Calculated properties

Calculations on orthorhombic Ca2Pd2Ge (space group Fdd2) (geometry optimized at the r²SCAN level, axis convention c < a < b) with HSE06 + Boltzmann transport with a constant relaxation time (remark: the same calculation in r2SCAN missed its lab check on Hall coefficients for a constant mean free path; the mean Hall coefficient's sign depends on the scattering that is assumed; so anisotropic that a polycrystal's value can lie far from the mean) yield an ordinary weak-field Hall coefficient at 295 K (negative if electron-like) (field along a) of 3.32 ×10⁻¹⁰ m³/C, an ordinary weak-field Hall coefficient at 295 K (negative if electron-like) (field along b) of -33.9 ×10⁻¹⁰ m³/C, an ordinary weak-field Hall coefficient at 295 K (negative if electron-like) (field along c) of 38.5 ×10⁻¹⁰ m³/C and an ordinary weak-field Hall coefficient at 295 K (negative if electron-like) (averaged over directions) of 2.63 ×10⁻¹⁰ m³/C.
With RPBE on rescaled r2SCAN geometries, we obtain for a freestanding 1.02-nm-thick (100)-oriented thin film of cubic RuSi (ruthenium monosilicide) (space group Pm-3m) (7 atomic layers, symmetric Si termination) (remark: functionals differ widely on its moments) a density of states at the Fermi level of 0.656 states/(eV atom).
With PBE0-D3(BJ)//ωB97X-D3(BJ), we obtain for gaseous Ru(PF3)2 (name: bis(trifluorophosphine)ruthenium) (remark: not checked against measurements) an anion vertical detachment energy of 2.65 eV.
With HSE06 on r2SCAN geometries, we obtain for an O atom (bonded to 3 In and 1 Ga at 1.83 to 2.33 Å) in amorphous multicomponent oxide with In, Ga and Zn cations in a mole ratio of 2:1:1 (undefected host, quenched structure no. 4) (remark: such values missed their lab check; a learned potential made the glass) a quadrupole coupling C_Q of ¹⁷O of -2.58 MHz.
Calculations on the point defect Sb_{Ga} in monoclinic InGaZnO4 (IGZO) (space group P2/m) (row-ordered Ga/Zn, charge state +2) with r2SCAN (remark: such values missed their lab check) yield an initial-state O 1s binding-energy shift from the perfect crystal (one atom 1.9 Å from the defect's centre, the 3rd highest in value of 3 sorts there) of 1.48 eV, an initial-state O 1s binding-energy shift from the perfect crystal (one atom 1.9 Å from the defect's centre, the 2nd highest in value of 3 sorts there) of 1.58 eV, an initial-state O 1s binding-energy shift from the perfect crystal (mean over 2 atoms 1.9 Å from the defect's centre, the highest in value of 3 sorts there) of 1.71 eV and an initial-state O 1s binding-energy shift from the perfect crystal (one atom 2.1 Å from the defect's centre) of 1.91 eV.
Calculations on a freestanding 0.4-nm-thick (111)-oriented thin film of cubic Co (cobalt) (space group Fm-3m) (conduction along [10-1] at 300 K, 2 atomic planes thick) with PBEsol (remark: not checked against measurements) yield a ballistic conductance per width of 6.64 G₀/nm, a ballistic conductance per cross-sectional area of 1.29 ×10¹⁵ S/m², a ratio to the bulk's ballistic conductance per area of 0.773, a ratio to the bulk's conductivity (at the same constant relaxation time) of 0.861 and a share of the ballistic conductance in the majority spin channel of 45 %.
With r2SCAN + SOC, we obtain for orthorhombic ZrIrSi (space group Pnma) (r²SCAN geometry, b < a < c setting) a mean Fermi velocity of 3.00 ×10⁵ m/s.
Calculations on O vacancy in amorphous In–Ga–Zn–O with a cation ratio In:Ga:Zn of 1:4:1 (174-atom cell, configuration 1, Fermi energy at the conduction band edge, ½O2 reference) with HISS (remark: a learned potential made the glass; not checked against measurements; corrected for the glass's own relaxation) yield a formation energy at the most stable site (charge 0) of 3.01 eV.